Crystal	Space group	System	Method	Remark	Result
cubic NbC (niobium carbide)	Fm3̄m	copper diffusion via vacancies, on C's site, paired with a vacancy of C, rich limits set by the pure elements or spontaneous vacancies, ignoring other compounds	optB86b-vdW on r²SCAN geometries	the same calculation in r2SCAN missed its lab check; diffusion in real samples may be far faster	diffusion activation energy at the equilibrium vacancy concentration under Nb-rich conditions 2.74 eV; diffusion activation energy at the equilibrium vacancy concentration under C-rich conditions 2.87 eV
acetylacetone (enol) adsorbed on bare C54-TiSi2(001)	-	coverage 0.64 per nm², intact	r²SCAN+rVV10	the thin slab distorts; the surface is metastable, as it has a lower form	shortest O(adsorbate)-Ti(surface) bond length 1.87 Å; shortest C(adsorbate)-Si(surface) bond length 2.00 Å; largest change in C-O bond length on adsorption 0.230 Å; maximum adsorption-induced C–C bond length change 0.109 Å; largest change in O-H bond length on adsorption -0.068 Å
Ru(C2H5)Cp(CO)2 adsorbed on Ru(0001) precovered with 1.3 (Cp) per nm²	-	1.59 nm² cell	optB88-vdW//rev-vdW-DF2	the same calculation in rev-vdW-DF2 missed its lab check on clean surfaces	energy of adsorption (negative = exothermic) -2.70 eV; adsorption energy difference from the bare surface (positive if weaker) -0.06 eV
non-crystalline InGaZnO₄	-	Ga atom (neighbours O at 1.83, 1.85, 1.86 and 1.92 Å; nearest metal Zn at 2.89 Å; 6.32 Å from the defect) at an O vacancy holding one H (charge 0; as H on metal; the missing O was bonded to 3 In and 1 Zn; nearest metals In at 2.1 Å, Zn at 2.3 Å, In at 2.5 Å, In at 2.8 Å and Ga at 3.0 Å)	HSE06 on r²SCAN geometries	a learned potential made the glass; this form is never the stable one in HSE06	site-projected s spin magnetisation (PAW sphere) -0.002 electrons; p-electron spin moment of the atom within its PAW sphere -0.001 electrons; d component of the site-projected spin magnetisation (PAW sphere) 0.006 electrons
α-alumina	-	magnesium interstitial (Mgᵢ), charge +2	DFT-PBEsol	-	Mg self-force constant along the softest principal axis 18.2 eV/Å²; on-site force constant of Mg along the intermediate principal axis 18.2 eV/Å²; on-site IFC of Mg (stiffest axis) 35.0 eV/Å²
N* on clean Cu₂O(111)	-	coverage 0.81 per nm²	ωB97M-V//r²SCAN+rVV10	not checked against measurements; distant slab atoms move, so it may depend on the cell's size; the surface is metastable, as it has a lower form	adsorption energy, defined as E(adsorbate/surface) − E(surface) − E(free adsorbate) -1.31 eV; binding energy relative to ½ N₂ (negative = more stable than ½ N₂) 3.70 eV
gas-phase dissociative electron attachment e⁻ + GeMeF2 → GeMeF⁻ + F	-	-	CCSD(T)//ωB97X-D3(BJ)	not checked against measurements	thermochemical threshold at 0 K 3.24 eV
orthorhombic NiZrSi	Pnma	r2SCAN structure, axes b < a < c	HSE06 + Boltzmann transport with a constant mean free path	the same calculation in r2SCAN missed its lab check	apparent charge-carrier density from the modulus of the mean Hall constant at 295 K 0.319 ×10²² cm⁻³; Hall-effect mobility at 295 K per nm of carrier mean free path 1.53 cm²/(V s)